First-principles data

Cs2NaScH6 (1 1 0) surface (Fm-3m, cubic), slab thickness = 6.3 Å by HSE06 → calculated band gap 4.15 eV
NiBiO4 (1 1 0) surface (I4_1md, tetragonal), slab thickness = 7.1 Å by r2SCAN → calculated band gap 0.47 eV
VW2Ge3Si3 (I4mm), (110) surface, 4.6 Å film by HSE06 → calculated band gap 0.00 eV
KRuPb2O6 (0 1 0) surface (P2_1/c, monoclinic), slab thickness = 9.4 Å by HSEsol → calculated band gap 0.00 eV
HfRuPdGa (I-4m2), (100) surface, 8.4 Å film by optB88-vdW → calculated band gap 0.00 eV
CaO3, (010) film, about 9 Å thick, with S for the outermost O by HSE12s → calculated band gap 4.08 eV
La3Pd2CuIn3 (P-62m, hexagonal) by HSE06 → calculated band gap 0.00 eV
Hf2Rh2In (1 0 1) surface (P4/mbm, tetragonal), slab thickness = 10.3 Å by HSEsol → calculated band gap 0.00 eV